First-principles data

HSE06-D3//r2SCAN+rVV10 gives GaCl3 adsorbed on Si(100)-(2×1), with one H on each dimer atom (coverage 0.85 per nm², reacted: 1 of its Cl on 1 Si, its Ga on 1 Si, inserted into a surface bond, and in the surface 1 Si-Si bond opened) (remark: not checked against measurements; counts from the monomer, though the vapour can be largely dimers; other products may be lower) an E_ads for reactive adsorption from the gas phase (negative if exothermic) of -0.93 eV.

LC-ωPBE-D3(BJ)/SMD//B3LYP-D4 gives the aqueous reaction Si(CH3)3(NHSi(OH)3) + H2O → Si(CH3)3(NH2) + Si(OH)4 (undissociated molecules at 1 mol/L in pure water, no explicit solvent) (remark: checked against only a few measurements) a ΔG of reaction (25 °C) of -29.8 kJ/mol.

B3LYP-D4/C-PCM gives the intermediate in the aqueous cleavage of the Si-H bond of Si(OSiH3)(SiH3)2-H (a cluster model of silicon's native oxide) by water (3 further explicit waters, in pure water, associative path; at this point: adduct) a length of the Si–H bond to the leaving group of 1.484 Å.

r2SCAN predicts that an In atom (neighbours O at 2.09, 2.19, 2.22 and 2.29 Å; H at 1.74 Å; nearest metal Zn at 2.92 Å; 1.74 Å from the defect) at interstitial H (charge -1; as H on metal; nearest metals In at 1.7 Å, In at 2.4 Å, In at 3.1 Å, Zn at 3.3 Å and Zn at 3.6 Å) in a-InGaZnO (In:Ga:Zn = 4:2:3) (remark: not checked against measurements; a learned potential made the glass; usually not the lowest form at this charge; without the cell's charged background, about 0.2 eV higher per unit of positive charge; with the core hole its sign may differ) has an initial-state In 1s core-level binding energy shift relative to the In average in the defect-free film of -0.09 eV and a defect-induced initial-state shift in the In 1s binding energy of the same atom of -0.66 eV.

PBEsol on r2SCAN geometries predicts that one extra Bi atom in 7% F fluorosilicate glass (SiOF) (energetically preferred site of each cell, arithmetic mean over cells) (remark: not checked against measurements; the glass is a bond-switching model; inside a band) has a transition level ε(+3/+2) measured from the VBM of -0.05 eV.

HSE06 on r2SCAN+rVV10 geometries predicts that a slab model of the tetragonal Hf0.5Zr0.5O2 (101) surface (P42/nmc, free-standing, 3 cation layers) (indexed on a 3.6 × 3.6 × 5.2 Å cell, Hf and Zr in alternate planes, in-plane lattice relaxed, with areas as cut, bare) (remark: not checked against measurements) has a polymorph energy of the bulk from which the slab was cut, measured from the monoclinic (P21/c) bulk of 124.8 meV per cation.

r2SCAN+rVV10 gives MeCHO adsorbed on hydroxylated monoclinic ZrO2(-111), with 4.5 bridging OH per nm² (adsorbed as the whole molecule, 0.75 per square nanometre) (remark: not checked against measurements; a bond of the surface opens) an adsorbate binding energy E_b (more negative = stronger binding) of -1.35 eV.

HSE06 on r2SCAN geometries predicts that an O atom (bonded to 2 In and 2 Zn; 3.70 Å from the defect) at an O vacancy (charge 0; the missing O was bonded to 1 In and 2 Ga; nearest metals Ga at 1.6 Å, Ga at 1.6 Å, In at 2.7 Å, Ga at 3.2 Å and Zn at 3.3 Å) in a-InGaZnO (In:Ga:Zn = 2:1:2) (remark: such values missed their lab check; a learned potential made the glass) has a C_Q(¹⁷O) of -3.39 MHz.

HSE06 on r2SCAN geometries predicts that an O atom (bonded to 1 In and 3 Zn; 3.24 Å from the defect) at an O vacancy (charge +2; the missing O was bonded to 3 In; nearest metals In at 2.2 Å, In at 2.4 Å, In at 2.6 Å, In at 3.2 Å and Zn at 3.3 Å) in amorphous indium zinc oxide with an atomic In:Zn ratio of 2:1 (remark: such values missed their lab check; a learned potential made the glass) has a C_Q(¹⁷O) of 1.80 MHz.

LAK + defect scattering theory gives a Rh substitutional in Ru (space group P6_3/mmc, hexagonal) a direction-averaged residual resistivity per atomic percent in the dilute limit of 0.550 μΩ cm per at.%.

DD-r2SCAN gives P on O's site in α-Al2O3 (space group R-3c) (in its lowest form at each charge) (remark: not checked against measurements) a defect relaxation volume in charge state -1 at E_F = E_VBM of 19.2 Å³, a relaxation volume in charge state -1 with the Fermi level at the conduction band minimum of 11.1 Å³, a gradient of formation energy against tensile biaxial strain, (001) plane, charge -1, p-type limit (E_F at VBM) of -627 meV/%, a strain derivative of the defect formation energy for uniaxial stress along [100] (tensile strain positive), charge state -1, E_F at the VBM, minimum over defect orientations of -230 meV/% and a strain coefficient of the formation energy (tension positive) for uniaxial loading along [100] with free lateral relaxation, most positive over orientations, charge -1, Fermi level at E_V of -203 meV/%.

DD-PBE0 gives one F atom replacing one O atom in amorphous In-Ga-Zn oxide (In:Ga:Zn atomic ratio 10:1:1) (O site originally coordinated by four In atoms at 2.11, 2.18, 2.20 and 2.44 Å) (remark: a learned potential made the glass; not checked against measurements; one site in one model) an O-vacancy filling reaction energy vs. ½F2 (q_empty = 0, q_filled = +1, E_F at CBM, favorable below zero) of -4.66 eV and an O-vacancy filling reaction energy vs. ½F2 (q_empty = +2, q_filled = +1, E_F at CBM, favorable below zero) of -4.62 eV.

r2SCAN+rVV10 gives H2 adsorbed on Si0.5Ge0.5(100), with OH on each dimer's Si and H on its Ge, on alternate sides of the row (coverage 0.82 per nm², intact) (remark: one random arrangement of the alloy) a Bader charge on the adsorbate (net, positive for electron loss) of -0.01 e and a vacuum level shift ΔE_vac due to adsorption of -0.01 eV.

ωB97X-D3(BJ) gives gaseous GaMe2(NHMe) (name: dimethyl(methylamido)gallium) a r(Ga-C) (center to ligand) of 1.966 Å, a Ga–N distance of 1.827 Å, a θ(C–Ga–C) of 127 deg, a narrowest C–Ga–N angle of 116 deg and a widest C–Ga–N angle of 117 deg.

dielectric-dependent range-separated hybrid r2SCAN predicts that H atom adsorbed on the surface of a freestanding 1T-HfSe2 monolayer has a most stable charge state for E_F at midgap of 1 e, a maximum stable charge state of 1 e and a minimum stable charge state of -1 e.

ωB97M-V//ωB97X-D3(BJ) gives the ionizing collision of an electron with a free CCl3O molecule producing COCl2 + Cl⁺ + 2e (parent molecule: trichloromethoxy radical) (remark: not checked against measurements) a 0 K thermochemical limit for the reaction of 12.35 eV.